Computed values

At the HSE06 on r²SCAN geometries level, zinc-doped c-BN (F-43m) (Zn on 3.12% of B sites, 2.7×10²¹ Zn atoms per cm³) (periodic dopants in the neutral charge state, lattice vectors of the r2SCAN-relaxed undoped host, spin-orbit effects omitted) (remark: not checked against measurements; unreliable, as the coarse k-mesh may polarize the carriers falsely; its carriers are neither clearly free nor bound) shows a magnetic moment per dopant atom of 1 μB, a μ(Zn) of 0.11 μB and a moment carried by the atoms neighbouring zinc of 0.41 μB.